Simulation summary

Formula  Space group  Theory  Result
MgSnO$_{3}$  #161  DFT-r2SCAN  conduction-band density of states effective mass 0.33 m0; lightest principal electron mass 0.32 m0; maximum directional electron effective mass 0.34 m0; vertical energy gap from the conduction band edge to the next band up 3.96 eV; hole density-of-states effective mass 9.33 m0; lowest hole effective mass in any crystal direction 2.89 m0
CaGeO3 perovskite  Pnma  DFT-r2SCAN  conduction-band density of states effective mass 0.51 m0; lightest principal electron mass 0.43 m0; maximum directional electron effective mass 0.60 m0; vertical energy gap from the conduction band edge to the next band up 3.13 eV; hole density-of-states effective mass 3.88 m0; lowest hole effective mass in any crystal direction 1.81 m0
MgZnO$_{2}$  #33  DFT-r2SCAN  conduction-band density of states effective mass 0.31 m0; lightest principal electron mass 0.32 m0; maximum directional electron effective mass 0.32 m0; vertical energy gap from the conduction band edge to the next band up 4.19 eV; hole density-of-states effective mass 5.11 m0; lowest hole effective mass in any crystal direction 3.40 m0
IrTe$_{6}$Br$_{3}$  #167  r2SCAN+D4  conduction-band density of states effective mass 1.12 m0; minimum energy separation to the next conduction band for states near the CBM 0.07 eV; lightest principal electron mass 0.25 m0; maximum directional electron effective mass 0.81 m0; vertical energy gap from the conduction band edge to the next band up 0.45 eV; hole density-of-states effective mass 1.69 m0